Calculated properties

compound & space group & system & functional & result \\
\hline
In3GaO6 & Ia-3 & interstitial Li & the study of a defect (r2SCAN, against HSE06's band edges) & defect formation energy at mid-gap under the most favorable growth conditions 0.02 eV; interstitial formation energy at mid-gap (elemental reference) -2.42 eV \\
ordered In0.5Ga1.5O3 & P-1 & nickel interstitial & the study of a defect (r2SCAN, against HSE06's band edges) & defect formation energy at mid-gap under the most favorable growth conditions 1.06 eV; interstitial formation energy at mid-gap (elemental reference) 1.06 eV \\
RbNa2Bi intermetallic & Pmmn & zinc interstitial & the study of a defect (r2SCAN+rVV10, against HSE06's band edges) & defect formation energy at mid-gap under the most favorable growth conditions 0.53 eV; interstitial formation energy at mid-gap (elemental reference) 0.47 eV \\
zinc-blende InP & F-43m & magnesium substitutional on indium & the study of a defect (r2SCAN+rVV10, against HSE06's band edges) & defect formation energy at mid-gap under the most favorable growth conditions 0.52 eV \\
ordered Hg0.25Zn0.75Se & Pmn2_1 & germanium substitutional on selenium & the study of a defect (r2SCAN+rVV10, against HSE06's band edges) & defect formation energy at mid-gap under the most favorable growth conditions 2.06 eV; formation energy of the defect on its preferred site (Fermi level at midgap, most favourable chemical potentials) 2.06 eV \\
Be2Si2AsP3 & C2 & Ge on As's site & the study of a defect (r2SCAN, against HSE06's band edges) & defect formation energy at mid-gap under the most favorable growth conditions 1.14 eV; formation energy of the defect on its preferred site (Fermi level at midgap, most favourable chemical potentials) 1.14 eV \\
CdZnSi2P4 & I-4 & fluorine interstitial & the study of a defect (r2SCAN, against HSE06's band edges) & defect formation energy at mid-gap under the most favorable growth conditions 2.17 eV; interstitial formation energy at mid-gap (elemental reference) -1.92 eV \\
Bi2Mo3O12 & P21/c & interstitial Ag & the study of a defect (r2SCAN, against HSE06's band edges) & defect formation energy at mid-gap under the most favorable growth conditions -0.34 eV; interstitial formation energy at mid-gap (elemental reference) -0.34 eV \\